{"compound": "orthorhombic BeCdS₂", "space_group": "#33", "method": "HSE06", "theoretical Eg (direct) [eV]": 3.63, "theoretical band gap with SOC [eV]": 3.62}
{"compound": "rhombohedral Zr₄NaS₈", "space_group": "#166", "method": "r²SCAN", "net magnetization [μ_B/atom]": 0.00}
{"compound": "cubic Ba₃SbI₃", "space_group": "#214", "method": "r²SCAN+rVV10", "modulus of elasticity in shear [GPa]": 8, "modulus of elasticity [GPa]": 21}
{"compound": "(101) orthorhombic ZrSrSe₃ surface", "space_group": "#62", "method": "r²SCAN+rVV10", "ionization potential [eV]": 5.57}
{"compound": "Mn2Fe3Ge", "space_group": "P63/mmc", "system": "(10-10) surface", "method": "r²SCAN", "electron work function [eV]": 4.31}
{"compound": "(101̄) monoclinic TaP₂ surface", "space_group": "#12", "method": "r²SCAN", "γ_surf [J m⁻²]": 1.36}
{"compound": "β-TaBiO₄", "system": "C in an interstitial position", "method": "r²SCAN, against HSE06's band edges", "depth of the donor charge transition level from the CBM [eV]": 1.41, "acceptor ionization energy [eV]": 2.77, "ionisation energy of the defect's deepest level with respect to the closer band edge [eV]": 1.59}
{"compound": "(001) orthorhombic Al₂Re surface", "space_group": "#70", "method": "RPBE", "adsorption energy of atomic nitrogen at the GGA-RPBE level [eV]": -0.64}
{"compound": "orthorhombic NaCN₂H", "space_group": "#57", "method": "r²SCAN+rVV10", "net magnetization [μ_B/atom]": 0.00}
{"compound": "orthorhombic AlIr₃Y₃", "space_group": "#63", "method": "r²SCAN", "theoretical band-gap energy [eV]": 0.00}
{"compound": "rhombohedral BaHfB₂O₆", "space_group": "#167", "method": "r²SCAN", "r2SCAN high-frequency relative permittivity": 3.20}
{"compound": "trigonal HfZnN₂", "space_group": "#156", "system": "carriers: electrons", "method": "a thermal average over PBEsol's bands (fitted to HSE06's, with spin-orbit coupling)", "HSE06 conductivity effective mass of electrons [m_e]": 0.875}
{"compound": "orthorhombic Ru₆Ta₅Li", "space_group": "#71", "method": "r²SCAN", "modulus of elasticity in shear [GPa]": 101, "modulus of elasticity [GPa]": 267}
{"compound": "WMo3", "space_group": "Fm-3m", "system": "interstitial Cu", "method": "r²SCAN", "V(host + one Cu atom) − V(host) [Å^3]": 19.1, "difference in total cell magnetic moment (with minus without one interstitial Cu atom) [Bohr magnetons]": 0.00}
{"compound": "perovskite NaSbO3", "space_group": "Pnma", "measured": "NaSbO3 (brizziite, R-3): density 4.82 g/cm³ (specific gravity)", "method": "r²SCAN", "ρ [g/cm^3]": 5.67, "energy relative to the most stable decomposition products [meV per atom]": 49, "cohesive energy Ec [eV per atom]": 4.17}
{"compound": "orthorhombic BiY₆S₄", "space_group": "#63", "method": "r²SCAN+rVV10", "ρ [g/cm^3]": 5.62, "energy relative to the most stable decomposition products [meV per atom]": 11, "cohesive energy Ec [eV per atom]": 5.61, "DOS at the Fermi level [per eV per atom]": 0.61}